First-principles data

According to DFT-PBEsol, CrPd3Pt (Cm) has a density of states within about 0.4 eV of the Fermi level of 1.263 states/eV per atom, a spin polarisation near the Fermi level of 33.26 %, a shear modulus (Hill average) of 71.68 GPa, a Young's modulus (Hill average) of 192.0 GPa, a largest spin moment on one atom of 2.686 μB and an energy of mixing from CrPd4 and CrPt4 in the I4/m structure of -10.82 meV/atom. At the DFT (LDA) level, the neutral point defect Ti_V (site 1 of 2) in tetragonal TiV5Sb2 (P-4m2) (32-atom host supercell) shows a density of states within about 0.4 eV of the Fermi level of 1.185 states/eV per atom. At the DFT (LDA) level, cubic AgSbH6 (Fm-3m) shows a density of states within about 0.4 eV of the Fermi level of 0.135 states/eV per atom. According to DFT (LDA), the point defect Se_C in Zr3AlC2 MAX phase (substituted fraction x = 1/12) has a density of states within about 0.4 eV of the Fermi level of 0.333 states/eV per atom. According to hybrid DFT (HSE06), a neutral In-on-Al antisite (next to 6 In and 3 La) in LaInAl (P31m) (27-atom cell) has a density of states within about 0.4 eV of the Fermi level of 0.483 states/eV per atom. According to HSEsol, hexagonal WMoCrC3 (P-6) has a density of states within about 0.4 eV of the Fermi level of 0.172 states/eV per atom. According to r2SCAN+D3(BJ), SrCa3Pd4Cu2Ge6 (Cm) has a density of states within about 0.4 eV of the Fermi level of 0.507 states/eV per atom. At the TM level, the neutral point defect v_O (5-fold site) in cubic Ca6NbO8 (Fm-3m) (30-atom host supercell) shows a density of states within about 0.4 eV of the Fermi level of 0.375 states/eV per atom. At the optB88-vdW level, the point defect Ge_C (site 3 of 8) in rhombohedral WSiC2 (R3m) (Ge doping level: 12.5%) shows a density of states within about 0.4 eV of the Fermi level of 0.448 states/eV per atom. According to r2SCAN+SOC, Cd substituting for Sn (6-fold site) in Nb10Sn7 (P-31m) (1 in 14) has a density of states within about 0.4 eV of the Fermi level of 0.549 states/eV per atom. According to DFT (r2SCAN), orthorhombic IrNi6Ag5 (Immm) has a density of states within about 0.4 eV of the Fermi level of 0.918 states/eV per atom, a spin polarisation near the Fermi level of -56.93 % and a largest spin moment on one atom of 0.902 μB. At the optB88-vdW level, cubic Ti3Te (Pm-3n) shows a density of states within about 0.4 eV of the Fermi level of 1.400 states/eV per atom.